Relaxed structures from a DFT study of interstitial H near the interface of SiO2 on the polar faces of 4H-SiC (model 3)

They can include metastable forms and reference structures, such as a clean host or a free molecule. Learned potentials proposed many of the starting structures, and made any amorphous part.

A periodic cell (C182H17O124Si238, charge +1), relaxed in HSE06:
561
Lattice="10.6704 11.089 0 -11.524 11.089 0 -0.2774 0.1456 26.3739" pbc="T T T"
C 4.113 4.494 0.615
C 3.27 7.483 0.595
C 3.688 15.584 0.614
C 2.843 18.575 0.597
C -0.973 3.014 0.743
C -5.594 9.647 0.689
C 5.504 9.645 0.689
C -3.495 11.878 0.679
C 7.601 11.878 0.684
C -6.5 12.616 0.711
C 4.598 12.615 0.712
C -1.398 14.103 0.738
C -4.395 14.854 0.685
C 6.702 14.854 0.689
C 0.033 0.055 0.76
C 1.951 2.183 0.759
C 1.148 5.221 0.757
C -1.806 5.968 0.804
C -4.791 6.71 0.772
C 6.307 6.71 0.771
C 0.329 8.172 0.801
C -2.589 8.979 0.823
C 8.508 8.979 0.823
C -8.69 10.413 0.842
C 2.408 10.412 0.84
C -0.392 11.144 0.756
C 1.526 13.273 0.756
C 0.723 16.311 0.755
C -2.232 17.059 0.8
C -0.097 19.263 0.802
Si -7.816 13.841 1.246
Si 3.282 13.841 1.244
Si 0.721 3.498 1.349
Si -2.255 4.244 1.331
Si 2.86 5.74 1.272
Si -6.091 7.942 1.308
Si 5.006 7.941 1.308
Si -6.915 10.886 1.289
Si 4.183 10.885 1.289
Si -1.756 12.355 1.281
Si 9.34 12.354 1.286
Si -4.792 13.117 1.315
Si 6.306 13.117 1.319
Si 0.296 14.588 1.345
Si -2.681 15.334 1.326
Si -5.683 16.071 1.309
Si 5.415 16.071 1.311
Si 2.434 16.831 1.272
Si -0.11 6.457 1.376
Si -3.074 7.205 1.357
Si 2.026 8.659 1.378
Si -0.872 9.447 1.413
Si -3.926 10.184 1.372
Si 7.171 10.182 1.374
Si -0.536 17.547 1.375
Si -3.5 18.294 1.355
Si 1.598 19.749 1.381
Si -1.3 20.536 1.415
Si -9.904 11.635 1.631
Si 1.195 11.635 1.628
C 0.742 3.499 3.24
C -2.248 4.237 3.225
C 2.88 5.731 3.184
C -3.085 7.216 3.24
C -6.092 7.942 3.205
C 5.005 7.941 3.204
C -3.935 10.163 3.244
C 7.163 10.162 3.247
C -6.934 10.889 3.204
C 4.165 10.888 3.204
C -1.798 12.366 3.204
C 9.299 12.366 3.209
C -4.801 13.112 3.204
C 6.297 13.111 3.208
C -7.807 13.851 3.173
C 3.292 13.852 3.172
C 0.317 14.589 3.236
C -2.674 15.327 3.22
C -5.671 16.069 3.199
C 5.427 16.07 3.202
C 2.455 16.821 3.184
C -3.512 18.305 3.238
C -0.102 6.46 3.26
C 2.037 8.666 3.265
C -0.923 9.427 3.289
C -0.528 17.55 3.259
C 1.609 19.756 3.268
C -1.351 20.516 3.292
C -9.914 11.633 3.422
C 1.185 11.634 3.418
Si 2.453 4.002 3.832
Si -3.526 5.476 3.84
Si 4.579 6.216 3.832
Si -4.379 8.433 3.849
Si 6.718 8.432 3.849
Si -5.228 11.389 3.846
Si 5.87 11.387 3.849
Si -3.089 13.6 3.836
Si 8.008 13.598 3.841
Si -6.093 14.346 3.82
Si 5.006 14.345 3.821
Si 2.028 15.092 3.83
Si -3.953 16.564 3.838
Si 4.153 17.306 3.834
Si 0.306 1.794 3.912
Si -0.537 4.737 3.865
Si 1.607 6.945 3.872
Si -1.375 7.697 3.881
Si -7.358 9.17 3.863
Si 3.739 9.169 3.861
Si 0.766 9.887 3.944
Si -2.221 10.655 3.871
Si 8.876 10.653 3.877
Si -8.184 12.138 3.889
Si 2.915 12.139 3.887
Si -0.119 12.884 3.907
Si -0.963 15.826 3.861
Si 1.18 18.034 3.874
Si -1.802 18.786 3.882
Si 0.337 20.976 3.949
C 2.457 4.001 5.737
C -3.522 5.476 5.739
C 4.582 6.217 5.729
C -4.378 8.43 5.745
C 6.718 8.428 5.743
C -5.228 11.386 5.739
C 5.872 11.383 5.743
C -3.09 13.603 5.734
C 8.007 13.601 5.741
C -6.087 14.347 5.72
C 5.014 14.346 5.723
C 2.034 15.092 5.734
C -3.95 16.565 5.733
C 4.158 17.307 5.733
C 0.317 1.789 5.792
C -0.529 4.74 5.761
C 1.608 6.952 5.765
C -1.38 7.697 5.772
C -7.36 9.175 5.759
C 3.737 9.174 5.756
C 0.761 9.903 5.816
C 8.867 10.649 5.769
C -2.23 10.65 5.763
C -8.198 12.136 5.775
C 2.902 12.137 5.774
C -0.108 12.88 5.786
C -0.954 15.83 5.755
C 1.184 18.041 5.767
C -1.806 18.785 5.772
C 0.332 20.991 5.822
Si -4.804 13.114 6.343
Si 6.294 13.111 6.348
Si -5.662 16.074 6.345
Si 5.437 16.072 6.346
Si 0.753 3.514 6.388
Si -2.237 4.242 6.355
Si 2.884 5.721 6.373
Si -0.098 6.466 6.386
Si -3.091 7.202 6.364
Si -6.085 7.938 6.367
Si 5.011 7.935 6.367
Si 2.039 8.67 6.405
Si -0.953 9.419 6.402
Si 7.154 10.147 6.367
Si -3.944 10.154 6.36
Si -6.928 10.896 6.38
Si 4.17 10.893 6.378
Si -9.915 11.643 6.405
Si 1.184 11.645 6.399
Si -1.813 12.377 6.377
Si 9.285 12.375 6.385
Si -7.786 13.864 6.368
Si 3.313 13.866 6.367
Si 0.329 14.606 6.381
Si -2.663 15.334 6.352
Si 2.46 16.81 6.375
Si -0.523 17.555 6.386
Si -3.518 18.289 6.363
Si 1.613 19.76 6.409
Si -1.382 20.505 6.411
C -2.229 4.246 8.243
C -3.944 10.149 8.246
C -4.806 13.112 8.227
C 6.293 13.106 8.235
C -2.652 15.339 8.233
C -5.664 16.075 8.232
C 5.437 16.073 8.239
C -3.51 18.291 8.246
C 0.755 3.514 8.283
C 2.88 5.724 8.265
C -0.092 6.476 8.28
C -3.083 7.206 8.255
C -6.088 7.935 8.259
C 5.007 7.932 8.255
C 2.034 8.675 8.295
C -0.947 9.426 8.291
C 7.156 10.137 8.254
C -6.936 10.894 8.263
C 4.161 10.889 8.26
C -9.921 11.645 8.301
C 1.18 11.647 8.293
C -1.807 12.373 8.252
C 9.289 12.372 8.264
C -7.795 13.863 8.25
C 3.308 13.866 8.252
C 0.336 14.606 8.272
C 2.459 16.813 8.27
C -0.515 17.566 8.277
C 1.609 19.766 8.299
C -1.379 20.51 8.302
Si -3.516 11.88 8.849
Si -4.368 14.845 8.826
Si 6.727 14.838 8.831
Si 2.038 2.284 8.92
Si -0.956 3.004 8.88
Si 4.151 4.49 8.883
Si 1.18 5.239 8.91
Si -1.795 5.974 8.871
Si -4.794 6.712 8.854
Si 6.308 6.712 8.859
Si 3.305 7.438 8.916
Si 0.329 8.198 8.936
Si -2.651 8.935 8.887
Si -5.653 9.662 8.874
Si 5.443 9.654 8.876
Si -8.641 10.404 8.915
Si 2.456 10.402 8.909
Si 10.562 11.147 8.93
Si -0.532 11.154 8.918
Si 7.582 11.864 8.853
Si -6.522 12.629 8.865
Si 4.572 12.621 8.861
Si 1.614 13.375 8.913
Si -1.376 14.096 8.866
Si 3.729 15.58 8.888
Si 0.755 16.33 8.909
Si -2.223 17.069 8.873
Si 2.878 18.53 8.918
Si -0.097 19.286 8.942
Si -3.079 20.001 8.912
C -3.941 3.745 10.707
C -4.781 6.713 10.741
C 7.577 11.847 10.722
C -3.521 11.872 10.72
C -6.533 12.628 10.749
C 4.558 12.616 10.742
C -1.371 14.087 10.744
C -4.361 14.849 10.688
C -5.206 17.804 10.736
C -0.118 0.068 10.842
C -0.961 2.996 10.778
C 4.141 4.491 10.776
C 1.171 5.243 10.811
C -1.784 5.977 10.77
C 3.294 7.432 10.825
C -2.634 8.945 10.793
C 5.441 9.645 10.76
C -5.654 9.654 10.761
C -8.645 10.411 10.81
C 2.45 10.404 10.803
C -0.537 11.167 10.829
C -9.486 13.383 10.831
C 1.622 13.384 10.821
C 3.727 15.582 10.8
C 0.755 16.335 10.809
C -2.201 17.074 10.757
C 2.871 18.525 10.828
C -3.065 19.988 10.822
C 0.331 8.211 10.859
C -0.088 19.301 10.861
Si -2.232 4.237 11.314
Si -5.219 4.977 11.3
Si -3.064 7.217 11.326
Si -4.805 13.121 11.268
Si 6.286 13.081 11.256
Si -2.642 15.34 11.297
Si -5.651 16.076 11.292
Si 0.736 3.522 11.416
Si -6.081 7.927 11.375
Si 5.021 7.914 11.379
Si 7.155 10.124 11.369
Si -3.946 10.162 11.362
Si -6.929 10.899 11.383
Si 4.167 10.882 11.379
Si -9.922 11.653 11.438
Si 1.184 11.655 11.427
Si -1.856 12.393 11.413
Si 9.23 12.372 11.429
Si 0.314 14.611 11.403
Si -3.499 18.244 11.424
Si 2.87 5.704 11.469
Si -0.083 6.481 11.458
Si -9.049 8.703 11.489
Si 2.049 8.697 11.484
Si -0.938 9.457 11.494
Si -7.766 13.872 11.465
Si 3.334 13.861 11.463
Si 2.443 16.8 11.476
Si -0.511 17.571 11.458
Si -1.375 20.525 11.506
C 6.272 13.041 13.054
C -4.809 13.1 13.076
C -2.611 15.351 13.117
C -5.668 16.081 13.104
C -2.247 4.262 13.218
C -5.197 4.979 13.187
C -6.067 7.887 13.248
C -3.955 10.142 13.237
C 7.147 10.089 13.239
C 0.688 3.531 13.297
C -3.044 7.229 13.254
C 5.024 7.875 13.25
C -6.906 10.893 13.267
C 4.183 10.87 13.262
C -9.926 11.69 13.321
C 1.188 11.693 13.309
C -1.909 12.408 13.337
C 0.29 14.619 13.282
C -3.492 18.192 13.348
C 2.857 5.679 13.427
C -0.07 6.494 13.381
C -9.012 8.732 13.425
C 2.077 8.724 13.419
C 9.165 12.395 13.358
C -7.733 13.879 13.444
C 3.382 13.877 13.442
C 2.449 16.773 13.435
C -0.481 17.584 13.378
Si -3.507 5.51 13.497
C -0.931 9.49 13.455
C -1.366 20.552 13.463
Si 0.226 1.803 13.845
Si 4.63 6.134 13.85
Si 6.739 8.336 13.824
Si -4.372 8.411 13.802
Si -5.202 11.446 13.759
Si 5.894 11.374 13.754
Si -0.183 12.898 13.828
Si -3.242 13.757 13.841
Si -0.583 4.776 13.921
Si -6.469 6.159 13.88
Si -8.168 12.121 13.914
Si 2.941 12.112 13.909
Si 7.797 13.684 13.88
Si 5.229 14.323 13.888
Si -5.875 14.401 13.875
Si -1.008 15.858 13.881
Si -3.986 16.357 13.86
Si 2.383 3.92 14.037
Si 1.654 7.003 14.034
Si -1.354 7.731 13.98
Si 3.853 9.15 13.955
Si -7.241 9.174 13.954
Si 8.776 10.645 13.986
Si -2.314 10.687 13.978
Si 1.967 15.008 14.035
Si 1.226 18.097 14.037
Si -1.808 18.775 14.003
Si -10.292 10.002 14.063
Si 0.82 10.012 14.056
C -4.359 14.828 15.083
C 6.587 14.323 15.289
O -4.366 8.236 15.419
O 6.699 8.227 15.446
O 6.025 11.527 15.373
O -5.063 11.653 15.373
O -0.331 12.965 15.438
O 0.071 1.887 15.454
O -0.915 4.843 15.538
O -6.229 5.928 15.476
O 4.844 5.91 15.457
H -1.468 7.669 15.454
O -8.104 11.928 15.534
O 3.006 11.936 15.53
O -1.315 15.926 15.509
H -1.829 18.75 15.484
O -6.836 9.136 15.575
O 4.224 9.115 15.585
O 8.47 10.628 15.62
O -2.628 10.689 15.608
O 2.039 3.64 15.664
H -3.837 4.199 15.75
O 1.762 7.205 15.668
O -10.088 10.253 15.705
O 1.023 10.258 15.698
O 1.63 14.727 15.661
O 1.362 18.299 15.67
H 6.385 13.641 16.103
H -4.353 14.825 16.168
Si 7.12 11.014 16.45
Si -3.971 11.11 16.434
Si 1.008 2.656 16.517
Si -5.511 8.732 16.462
Si 5.543 8.698 16.478
Si 0.589 13.743 16.507
Si -9.13 11.261 16.59
Si 1.98 11.265 16.587
Si -0.587 4.893 17.125
Si 4.697 6.005 17.054
Si -1.005 15.979 17.095
Si 4.297 17.133 17.076
Si 1.863 6.763 17.225
O -4.76 9.934 17.24
Si 1.444 17.858 17.228
O 6.308 9.878 17.284
O -9.825 12.542 17.322
O 1.283 12.545 17.318
O 0.01 3.442 17.515
O 0.578 5.895 17.491
O 3.16 5.854 17.463
O -5.84 7.524 17.478
O 5.206 7.486 17.485
O 7.485 12.2 17.464
O -3.605 12.286 17.454
O -0.419 14.525 17.496
O 0.177 16.961 17.479
O 2.764 16.985 17.488
O -8.385 10.537 17.809
O 2.725 10.542 17.807
O -6.037 15.903 17.775
O 5.092 15.938 17.784
O -1.773 5.499 18.046
O -2.185 16.588 18.023
O 1.843 7.849 18.419
O 1.401 18.943 18.421
Si 7.18 12.703 18.95
O 6.614 14.214 18.945
Si -3.911 12.744 18.952
O -4.478 14.253 18.997
Si -5.793 15.172 19.194
Si 5.327 15.162 19.183
O -0.571 7.656 19.424
Si -8.513 10.53 19.425
Si 2.592 10.538 19.423
Si -1.895 17.363 19.447
O -1.005 18.734 19.426
Si -1.463 6.289 19.462
O -7.043 14.248 19.636
O 4.062 14.255 19.621
Si 0.928 8.223 19.72
O 6.103 11.741 19.689
O -4.985 11.759 19.671
Si 0.489 19.308 19.725
O -9.934 9.828 19.837
O 1.171 9.832 19.828
O -2.517 12.67 19.77
O 8.573 12.655 19.771
O -7.259 9.613 19.91
O 3.84 9.622 19.919
O -2.909 6.719 20.014
O -3.346 17.785 19.989
O -8.457 12.025 20.06
O 2.647 12.034 20.055
O -5.047 5.181 20.314
O -5.529 16.31 20.305
O -0.679 5.195 20.375
O -1.119 16.269 20.368
O -5.243 7.829 20.507
O 5.88 7.868 20.507
Si -4.312 6.54 20.783
Si -7.669 13.258 20.766
Si 3.431 13.272 20.756
Si -4.746 17.642 20.77
Si -6.319 8.923 21.031
Si 4.781 8.932 21.039
O 1.373 7.63 21.169
O 0.937 18.715 21.174
Si -5.233 11.674 21.282
Si 5.855 11.68 21.301
Si -2.458 12.753 21.377
Si 8.633 12.758 21.377
O -5.49 10.14 21.724
O -6.491 12.604 21.664
O 4.606 12.627 21.666
O 2.514 14.152 21.744
O -1.663 3.168 21.788
Si -0.735 4.48 21.822
O 5.585 10.153 21.756
O -8.583 14.135 21.761
O -2.078 14.245 21.807
Si -1.163 15.566 21.821
O -7.289 8.145 22.049
O 3.82 8.125 22.044
O -1.4 11.717 22.006
O 9.696 11.733 22.014
O -3.913 12.315 21.963
O 7.18 12.323 21.97
O 2.79 5.696 22.096
O 2.372 16.797 22.099
Si 2.477 7.274 22.301
O -4.405 17.455 22.344
Si 2.045 18.372 22.305
O 0.704 4.126 22.431
O -3.979 6.362 22.359
O 0.282 15.23 22.428
Si 2.302 4.247 22.625
Si 1.88 15.347 22.62
O -1.457 5.517 22.805
O -1.889 16.6 22.803
O -2.331 9.617 23.281
O 8.757 9.633 23.281
Si -2.846 5.978 23.434
Si -3.277 17.073 23.425
Si -1.592 11.048 23.456
Si 9.502 11.059 23.461
O 2.031 7.595 23.862
O 1.598 18.69 23.867
O -11.225 11.043 24.131
O -0.125 11.041 24.127
O 2.703 4.187 24.209
O 2.283 15.277 24.203
O -2.438 7.262 24.304
O -2.857 18.359 24.288
Si -3.028 8.729 24.438
Si -3.453 19.822 24.435
O -3.348 4.909 24.506
O -4.633 8.631 24.542
O 6.466 8.624 24.545
O -2.505 11.9 24.47
O 8.593 11.914 24.477
O -3.794 16.018 24.505
O -6.261 15.191 24.629
O 4.844 15.21 24.628
O -7.127 9.105 24.701
O 3.973 9.099 24.7
O -5.147 11.11 24.687
O 5.957 11.102 24.687
O -4.366 13.524 24.676
O 6.71 13.516 24.681
O 4.078 6.393 24.773
O 3.647 17.489 24.774
Si 3.908 4.811 25.118
Si -7.925 7.729 25.06
Si 3.176 7.723 25.057
Si 3.483 15.907 25.116
Si -5.709 9.676 25.208
Si 5.391 9.671 25.209
Si -3.935 12.081 25.2
Si 7.161 12.08 25.205
Si -4.776 14.964 25.206
Si 6.323 14.962 25.21
Si -10.704 11.488 25.581
Si 0.395 11.487 25.577
O 1.361 1.969 25.735
O 0.937 13.057 25.732
O -2.542 9.404 25.814
O 8.557 9.405 25.814
O -9.357 10.556 25.81
O 1.742 10.555 25.808
H -1.216 3.183 26.02
H 0.816 5.357 26.033
H -6.772 12.744 25.987
H 4.329 12.744 25.988
H -1.64 14.273 26.015
H 0.392 16.45 26.032
H -2.054 6.132 26.088
H -5.049 6.858 26.052
H 6.049 6.857 26.051
H 0.05 8.328 26.078
H -2.479 17.225 26.084
H -0.376 19.421 26.08
